DFT results

Within DFT (r2SCAN), rhenium triboride [R-3m] is found to have a lattice constant a of 5.176 Å, a lattice constant c of 9.414 Å, a density of 9.974 g/cm³, a mean distance to the nearest neighbour of 1.834 Å, a shortest distance from B to its first shell of neighbours of 1.701 Å and a longest distance from B to its first shell of neighbours of 1.773 Å.
C5Nb2Ta2Ti [R3m] (at a pressure of 2 GPa) was studied in DFT (r2SCAN), where its lattice constant a equals 3.142 Å, its lattice constant c equals 38.39 Å, its density equals 9.950 g/cm³, its mean distance to the nearest neighbour equals 2.211 Å, its shortest distance from C to its first shell of neighbours equals 2.183 Å and its longest distance from C to its first shell of neighbours equals 2.245 Å.